DFT results

| compound | symmetry | case | theory | energy relative to the unstrained structure [meV/atom] | average in-plane normal stress (+ tensile, − compressive) [GPa] |
|---|---|---|---|---|---|
| rhombohedral magnesium cyanamide | R-3m | (11-20) in-plane biaxial strain of +2% | optB86b-vdW | 7.543 | 5.568 |